r²SCAN gives elpasolite-type N₂H₈NaFeF₆ a current spin polarization P (maximized over direction) of 0.0 %, a largest altermagnetic band splitting of 0.00 eV and an average altermagnetic spin splitting of 0.000 eV.
r2SCAN+U predicts that V₂O₅ in Fdd2, No. 43 has a mass density of 2.23 g/cm3 and an energy relative to the most stable decomposition products of 52 meV per atom. Measurements on V2O5 (orthorhombic, Pmmn) find a density of 3.35 g/cm³.
HSE06 predicts that InNa₃Cl₆ in P3̄1c, No. 163 has a computed Eg (direct) of 5.40 eV.
PBE0 gives ReZrBa₂O₆ in Fm3̄m, No. 225 a cell volume per atom of 13.9 Å³/atom.